Calculated properties

* Sc12ZrAl3 (space group P4/mmm), neutral Sc-site vacancy (V_Sc) (site 3 of 5), 32-site supercell: DFT-PBEsol DOS within ~0.4 eV of EF 1.296 states/eV per atom
* Sr2CaNbO6 (space group P21/c), neutral Nb-site vacancy (V_Nb), 40-site supercell: DFT (r2SCAN) DOS within ~0.4 eV of EF 0.242 states/eV per atom
* Zn2Ga3Al6 (space group R-3m), neutral Al-site vacancy (V_Al) (next to 9 Al and 3 Zn), 44-site supercell: TASK DOS within ~0.4 eV of EF 0.318 states/eV per atom
* Sc2TaBC (space group C2): vdW-DF-cx DOS within ~0.4 eV of EF 0.557 states/eV per atom
* Nb4IrPd3Si4 (space group Pm): vdW-DF2 DOS within ~0.4 eV of EF 0.533 states/eV per atom
* La6In2Au10Ag3Ga9 (space group C2), short dopant–dopant distance: HSE03 DOS within ~0.4 eV of EF 0.441 states/eV per atom
* HfNi6Si4 (space group P-6m2), neutral Ni vacancy (11-fold site), 33-atom cell: SG4 (remark: doubtful: the average over energy may be far from the value at the Fermi level itself, and can even change the other way) DOS within ~0.4 eV of EF 0.494 states/eV per atom
* W2Ir9Pd (space group P4/mmm), neutral Ir-on-W antisite, 48-atom cell: r2SCAN+SOC DOS within ~0.4 eV of EF 0.693 states/eV per atom